Simulation summary

crystal; symmetry; method; heat of formation [eV per atom]
CaHf2S4; C2/m; DFT (r2SCAN); -1.9